Within PBE+D4, the (10$\bar{1}$0) 6H-ZnS surface (t$_{film}$ = 10.9 Å) (remark: doubtful: it includes the strain energy of another functional's geometry) is found to have a surface energy of 1.02 J/m2. The (11-20) surface of PtIr [R-3m] (5.5 Å film) was studied in PBE (remark: doubtful: it includes the strain energy of another functional's geometry), where its surface energy equals 2.38 J/m2. The (010) surface of Zr2CoP [P21/m] (7.3 Å film) was studied in PBE, where its surface energy equals 1.92 J/m2. Within PBE+D3(BJ), the (001) Mg1 O2 Sr1 surface [No. 62] (t$_{film}$ = 16.3 Å) (remark: doubtful: it includes the strain energy of another functional's geometry) is found to have a surface energy of 1.45 J/m2.